First-principles data

formula	symmetry	functional	result
tetragonal Sr4Nb3O10	No. 139	r²SCAN+rVV10, for the best-conducting or the mean polarisation	energy of the lowest plasmon for the best-conducting or the mean polarisation 2.05 eV
Y4TaN5	I4	DFT (r2SCAN)	shear modulus 130 GPa; Young's modulus 309 GPa
rhombohedral Sr14Sn3As12	No. 146	Boltzmann equation in r²SCAN+rVV10	share of the lattice thermal conductivity that is tunnelling between modes at 300 K by the Boltzmann equation in r2SCAN 23.46 %; ratio of the lattice thermal conductivity in r2SCAN with dispersion forces at 300 K in the best direction to that in the worst 1.06; lattice thermal conductivity in r2SCAN with dispersion forces at 300 K in the worst direction 0.96 W/(m K); mean width of the phonons, as a share of their frequency, in r2SCAN with dispersion forces at 300 K 1.9 %; mean lattice thermal conductivity at 300 K by the Boltzmann equation in r2SCAN 1.00 W/(m K)
orthorhombic RbCuO2	No. 63	r²SCAN+U+rVV10	bulk modulus 40 GPa